DFT results

GaB2N3 [No. 44], S-on-N substitution (S_N) (3-fold site), 1 out of 15 by DFT (LDA) (remark: doubtful: it includes the strain energy of another functional's geometry) → substitution energy 4.3 eV